Crystal	Symmetry	System	Method	Remark	Result
Ag<sub>2</sub>Lu<sub>2</sub>Sr<sub>3</sub>O<sub>5</sub>Se<sub>2</sub>	I4/mmm	-	r2SCAN meta-GGA	-	m<sub>h</sub>* (harmonic average over directions) 0.786 mₑ
CaB2ZrO6	R-3c	-	DFT-LDA	-	heat of formation -3.3 eV atom⁻¹
Au<sub>2</sub>NaCsF<sub>8</sub>	Imm2	-	DFT (PBEsol)	doubtful	electron band mass 2.07 mₑ
ZrCa<sub>6</sub>Se<sub>8</sub>	Fm-3m	-2.25% biaxial strain in the (001) plane	r2SCAN meta-GGA	-	lowest ω<sub>opt</sub>(Γ) (< 0 if imaginary) 74.90 cm-1
Sn<sub>3</sub>TiS<sub>5</sub>Se<sub>3</sub>	P3m1	-	r2SCAN+rVV10	-	c<sub>13</sub> 10.66 GPa; c<sub>33</sub> 30.59 GPa; c<sub>44</sub> 8.61 GPa; VRH Poisson's ratio 0.243
Zn<sub>5</sub>Cd<sub>3</sub>S<sub>6</sub>Se<sub>2</sub>	P3m1	-	HSE06 hybrid DFT	-	calculated minimum vertical band gap 1.837 eV; m<sub>h</sub>* (harmonic average over directions) 0.470 mₑ
Ag<sub>8</sub>B<sub>3</sub>C	Pm-3m	-	PET-OMAD-S (machine-learned potential)	doubtful: the cell and its end members may not have kept one structure	formation energy referenced to the Fm-3m phases of Ag<sub>2</sub>B and Ag<sub>2</sub>C -7.503 meV atom⁻¹
Na2GeMoN4	I-4	+0.8% uniaxial strain along [001]	M06	-	calculated minimum vertical band gap 3.954 eV